At the HSE06 level, the (Mg_Hf + Hᵢ) complex in o-hafnia (Pca2₁) (remark: the host may rearrange around Mg_Hf–H_i(+1)) shows a metastable (+/0) defect level above the top of the valence band of 1.16 eV and a metastable (+/0) defect level below the bottom of the conduction band of 4.92 eV.

According to r²SCAN, Cl on O's site next to La on Zr's site in monoclinic ZrO2 (P21/c) has a metastable (4+/3+) defect level above the top of the valence band of -0.06 eV, a metastable (3+/2+) defect level above the top of the valence band of -0.25 eV, a metastable (2+/+) defect level above the top of the valence band of -0.06 eV and a metastable (+/0) defect level above the top of the valence band of 0.03 eV.